Computed values

Q: What does r2SCAN give for LuYMgCd (F-43m, No. 216)?
A: The crystal density is 6.46 g/cc, the energy relative to the most stable decomposition products is 13 meV per atom, the cohesive energy per atom is 3.02 eV per atom and the total DOS at the Fermi energy is 0.88 per eV per atom.

Task: estimate the r2SCAN result for Si<sub>3</sub>O<sub>4</sub>F<sub>4</sub> (I-42d, No. 122).
Answer: crystal density 2.06 g/cc, energy relative to the most stable decomposition products 15 meV per atom and cohesive energy per atom 5.80 eV per atom

In the lab, Pb(IO3)2 (phase not stated) shows a density of 6.5 g/cm³.
Task: estimate the PBE result for Pb(IO<sub>3</sub>)<sub>2</sub> (C2/c, No. 15).
Answer: crystal density 5.57 g/cc, energy relative to the most stable decomposition products -120 meV per atom and cohesive energy per atom 3.25 eV per atom

Task: estimate the r2SCAN result for La<sub>2</sub>SbI<sub>2</sub> (P-3m1, No. 164).
Answer: crystal density 5.29 g/cc, energy relative to the most stable decomposition products -55 meV per atom, cohesive energy per atom 4.25 eV per atom and total DOS at the Fermi energy 0.38 per eV per atom